HSE06 run on β-gallium oxide, Ge at the Ga position neighboring an O self-interstitial, charge 0, spin 1/2, on the Ga site with 4 O at a mean 1.84 Å, about C1 symmetry, nucleus: Ga with 5 O at 1.86 to 1.99 Å, 1.99 Å from the atom with the most spin (remark: this charge is never the stable one; the isotropic part lacks core polarization) finished: smallest-magnitude principal value of the ⁶⁹Ga hyperfine tensor = -48.1 MHz, intermediate-magnitude principal value of the ⁶⁹Ga hyperfine tensor = -54.1 MHz, principal value of A(⁶⁹Ga) with the greatest magnitude = -54.6 MHz
HSE06 run on HfZrO4 (space group Pc), Ga on Hf's site next to Ga on Hf's site, polar orthorhombic phase, Hf and Zr in alternate (001) planes, charge -1, spin 1/2, about C1 symmetry, nucleus: Ga with 4 O at 1.90 to 1.97 Å, part of the defect, 2.7 Å from the atom with the most spin (remark: this charge is never the stable one; the isotropic part lacks core polarization) finished: smallest-magnitude principal value of the ⁶⁹Ga hyperfine tensor = -18.4 MHz, intermediate-magnitude principal value of the ⁶⁹Ga hyperfine tensor = -19.7 MHz, principal value of A(⁶⁹Ga) with the greatest magnitude = -19.9 MHz
HSE06 run on cubic indium oxide, Ga at the In position neighboring Mo at the In position, charge +1, spin 1, on the In site with 6 O at a mean 2.18 Å and the In site with 6 O at a mean 2.19 Å, about C1 symmetry, nucleus: Ga with 6 O at 2.00 to 2.24 Å, part of the defect, 3.35 Å from the atom with the most spin (remark: the isotropic part lacks core polarization) finished: smallest-magnitude principal value of the ⁶⁹Ga hyperfine tensor = 57.2 MHz, intermediate-magnitude principal value of the ⁶⁹Ga hyperfine tensor = 57.4 MHz, principal value of A(⁶⁹Ga) with the greatest magnitude = 61.1 MHz
HSE06 run on gallium nitride, Ca at the Ga position, charge +1, spin 1, about Cs symmetry, nucleus: Ga with 4 N at 1.92 to 1.96 Å, 1.96 Å from the atom with the most spin, mean of 4 alike (remark: the isotropic part lacks core polarization) finished: smallest-magnitude principal value of the ⁶⁹Ga hyperfine tensor = -48.7 MHz, intermediate-magnitude principal value of the ⁶⁹Ga hyperfine tensor = -51.1 MHz, principal value of A(⁶⁹Ga) with the greatest magnitude = -52.2 MHz
HSE06 run on gallium arsenide, Ga-on-As antisite neighboring N at the As position, charge -1, spin 1/2, about C1 symmetry, nucleus: Ga with 1 N at 2.07 Å, 1 Ga at 2.43 Å and 2 As at 2.56 to 2.59 Å, 2.43 Å from the atom with the most spin (remark: the isotropic part lacks core polarization) finished: smallest-magnitude principal value of the ⁶⁹Ga hyperfine tensor = 63.7 MHz, intermediate-magnitude principal value of the ⁶⁹Ga hyperfine tensor = 67.4 MHz, principal value of A(⁶⁹Ga) with the greatest magnitude = 98.7 MHz
HSE06 run on gallium phosphide, N at the P position neighboring a Ga vacancy, charge -1, spin 1, about C3v symmetry, nucleus: Ga with 4 P at 2.36 to 2.37 Å, 4.6 Å from the atom with the most spin, mean of 6 alike (remark: the isotropic part lacks core polarization) finished: smallest-magnitude principal value of the ⁶⁹Ga hyperfine tensor = -4.04 MHz, intermediate-magnitude principal value of the ⁶⁹Ga hyperfine tensor = -4.21 MHz, principal value of A(⁶⁹Ga) with the greatest magnitude = -4.48 MHz
HSE06 run on InGaZnO4 (space group P2/m), Li on Zn's site next to Zn on Ga's site, Ga and Zn ordered in rows, charge -1, spin 1/2, about C1 symmetry, nucleus: Ga with 4 O at 1.83 to 1.88 Å, 2.65 Å from the atom with the most spin (remark: the isotropic part lacks core polarization) finished: smallest-magnitude principal value of the ⁶⁹Ga hyperfine tensor = -38.1 MHz, intermediate-magnitude principal value of the ⁶⁹Ga hyperfine tensor = -38.9 MHz, principal value of A(⁶⁹Ga) with the greatest magnitude = -39.1 MHz
HSE06 run on alpha-alumina (space group R-3c, rhombohedral), Ga at the Al position neighboring an O vacancy, charge +1, spin 1/2, about C1 symmetry, nucleus: Ga with 5 O at 1.90 to 2.06 Å, part of the defect and with the most spin (remark: this charge is never the stable one; the isotropic part lacks core polarization) finished: smallest-magnitude principal value of the ⁶⁹Ga hyperfine tensor = 1221 MHz, intermediate-magnitude principal value of the ⁶⁹Ga hyperfine tensor = 1222 MHz, principal value of A(⁶⁹Ga) with the greatest magnitude = 1390 MHz